Computed values

α-cristobalite SiO₂, under biaxial strain of +1.2% in the (001) plane / HSE06@PBE / calculated band gap: 7.3 eV; vs experiment: unstrained SiO2 (amorphous): band gap = 8.8 eV (photoconductivity threshold taken as the gap)
CaCu5-type LaCo₅, under biaxial strain of +1% in the (0001) plane / vdW-DF2 / calculated band gap: 0.0 eV
LuGaO₃ in P6₃/mmc, ε_[11̄00] = -1.2%, uniaxial / GGA-PBEsol (remark: doubtful) / calculated band gap: 2.6 eV
SnSSe, sheet, in-plane strain: +1%, biaxial / GGA-PBEsol / calculated band gap: 0.9 eV
Ag₅AuSn₂ in Pmm2 / rSCAN / calculated band gap: 0.0 eV
ilmenite-type ZnTiO₃ in R3̄ / HSEsol / calculated band gap: 4.6 eV; vs experiment: band gap = 3.1 eV
ZrGeO₄ in P4̄m2 / HSE06@PBE / calculated band gap: 2.4 eV
TiTaNbRu3 in Pmm2, at 8 GPa / r²SCAN / calculated band gap: 0.0 eV